DFT results

Formula; Space group; System; Theory; Isotropic ¹¹B hyperfine coupling constant [MHz]; A_dip(¹¹B) (A∥ = A_iso + 2A_dip) [MHz]; ¹¹B quadrupolar coupling constant CQ [MHz]; Site spin magnetisation (Voronoi-cell integration) [electrons]
BN; F-43m; vacancy of N, charge +2, spin 1/2, about Td symmetry, nucleus: B with 3 N at 1.49 Å, with the most spin, mean of 4 alike; DD-PBE0 on HSE06 geometries; 11.8; 9.72; 3.64; 0.175